First-principles data

compound; symmetry; case; method; remark; result
AlZn2; C2/c; -; PBEsol; -; electronic DOS in a window of about ±0.2 eV centered on the Fermi energy 0.294 states/eV per atom
Ge2Te; Cmcm; -; r²SCAN+rVV10; -; electronic DOS in a window of about ±0.2 eV centered on the Fermi energy 0.110 states/eV per atom
FeNbAs; P-62m; -; HISS; not the ground state; "electronic DOS in a window of about ±0.2 eV centered on the Fermi energy 0.365 states/eV per atom; spin polarization near the Fermi level 16.45 %; maximum local spin moment 2.648 Bohr magnetons"
PtZr3Hf3Sb2; P-62m; +2% isotropic strain within the (0001) plane; optB88-vdW; -; electronic DOS in a window of about ±0.2 eV centered on the Fermi energy 0.582 states/eV per atom
SnIr; P21/c; -; r²SCAN+D3(BJ); -; electronic DOS in a window of about ±0.2 eV centered on the Fermi energy 0.143 states/eV per atom
InBP2; P3m1; -1.5% isotropic strain within the (0001) plane; r2SCAN; -; "electronic DOS in a window of about ±0.2 eV centered on the Fermi energy 0.124 states/eV per atom; E(ε) − E(0) 4.882 meV per atom; mean in-plane normal stress in the tension-positive convention -2.693 GPa"
Co2B3; P63/mmc; -; HISS; -; "electronic DOS in a window of about ±0.2 eV centered on the Fermi energy 0.328 states/eV per atom; elastic stiffness c11 258.0 GPa; elastic stiffness c12 370.1 GPa; elastic stiffness c13 230.7 GPa; elastic stiffness c33 699.6 GPa; elastic stiffness c44 220.0 GPa"
ScZrC4; P6/mmm; -; HSE06; -; "electronic DOS in a window of about ±0.2 eV centered on the Fermi energy 0.227 states/eV per atom; Voigt–Reuss–Hill shear modulus 123.5 GPa; Young's modulus E in the Hill approximation 321.6 GPa; elastic stiffness c11 478.9 GPa; elastic stiffness c12 230.0 GPa; elastic stiffness c13 185.6 GPa"